β-Sn-type indium antimonide
functional: PET-OMat-S (machine-learned potential)
bulk elastic modulus: 50 GPa
experiment: InSb (F-43m): bulk modulus 46.6 GPa (293 K)

Mo (molybdenum)
functional: PBE
bulk elastic modulus: 264 GPa
experiment: bulk modulus 266 GPa (isothermal, piston-cylinder compression)

Cu2GaO4Y (P-3m1, No. 164)
functional: MACE-MPA-0 (machine-learned potential)
bulk elastic modulus: 117 GPa

Ag2In2S3Se (C2, No. 5)
functional: r2SCAN
bulk elastic modulus: 56 GPa

B2 cobalt aluminide (Pm-3m, No. 221)
functional: rev-vdW-DF2
bulk elastic modulus: 186 GPa
experiment: bulk modulus 162 GPa (CsCl type)

CoGe2Ni3Si2 (Pm, No. 6)
functional: PET-OMat-S (machine-learned potential)
bulk elastic modulus: 156 GPa

NiGe (nickel germanide) (P6_3/mmc, No. 194)
functional: r2SCAN
bulk elastic modulus: 154 GPa

AlIn2Sb3 (I-4m2, No. 119)
functional: PET-OMat-S (machine-learned potential)
bulk elastic modulus: 40 GPa

NaCl-type thallium(I) iodide
functional: AM05
bulk elastic modulus: 18 GPa
experiment: TlI (Cmcm): bulk modulus 17.1 GPa

YIn2N3 (Immm)
functional: PET-OMAD-S (machine-learned potential)
bulk elastic modulus: 162 GPa

MgO (magnesium oxide)
functional: TPSS
bulk elastic modulus: 158 GPa
experiment: bulk modulus 162 GPa (halite)

MgCd2PAs (P3m1)
functional: LDA
bulk elastic modulus: 70 GPa

InS (indium monosulfide) (P6_3/mmc, No. 194), at 2 GPa
functional: PET-OMat-S+D3(BJ) (machine-learned potential)
bulk elastic modulus: 46 GPa

Ag2Mn3Zn5 (P4/mmm, No. 123)
functional: MACE-MPA-0 (machine-learned potential)
bulk elastic modulus: 91 GPa

RuFe (R-3m)
functional: PET-OMat-S (machine-learned potential)
remark: not the ground state
bulk elastic modulus: 128 GPa

As2In3P (P3m1, No. 156)
functional: LDA
bulk elastic modulus: 63 GPa

Ni3PtSi8 (R-3m, No. 166)
functional: MACE-MPA-0 (machine-learned potential)
bulk elastic modulus: 151 GPa

GeSeSnTe (Pmc2_1, No. 26)
functional: LDA
bulk elastic modulus: 34 GPa

BrCd2Sb (P3m1, No. 156)
functional: PET-OMat-S (machine-learned potential)
bulk elastic modulus: 19 GPa

Co (cobalt) (Fm-3m, No. 225)
functional: WC
bulk elastic modulus: 238 GPa
experiment: bulk modulus 187 GPa (fcc)

CsPbI3 (cesium lead triiodide) (Pm-3m, No. 221)
functional: PBEsol
bulk elastic modulus: 17 GPa
experiment: CsPbI3 (orthorhombic Pnma): bulk modulus 27.7 GPa (298 K, synchrotron XRD)

Cl2CsRb (P4/mmm, No. 123)
functional: PBE+D3(BJ)
bulk elastic modulus: 18 GPa

CdHg4S5 (R3m)
functional: PET-OMAD-S (machine-learned potential)
bulk elastic modulus: 59 GPa

WP (P63mc)
functional: PET-MAD-S 1.6 (machine-learned potential)
bulk elastic modulus: 122 GPa

Al2GaInS6 (Cm, No. 8)
functional: MACE-MPA-0 (machine-learned potential)
bulk elastic modulus: 65 GPa

LuRu3Si2 (P6/mmm, No. 191)
functional: PBEsol
bulk elastic modulus: 204 GPa

STeZn2 (P3m1, No. 156)
functional: Stillinger-Weber (force field)
bulk elastic modulus: 95 GPa

Al4PSb3 (Pmm2)
functional: PBEsol
bulk elastic modulus: 60 GPa

Co3Fe4Ni (Im-3m, No. 229)
functional: MEAM (force field)
bulk elastic modulus: 211 GPa

MgAlCH (P4/mmm)
functional: PBEsol
bulk elastic modulus: 126 GPa

IScSe2Sn (I-4m2, No. 119)
functional: PBEsol
bulk elastic modulus: 41 GPa

Al2InP3 (P3m1, No. 156)
functional: PBE
bulk elastic modulus: 74 GPa